Calculated properties

## gaseous SiHMeCl2, name: dichloro(methyl)silane
ωB97X-D3(BJ) results
Cl-Si-H bond angle: 108 degrees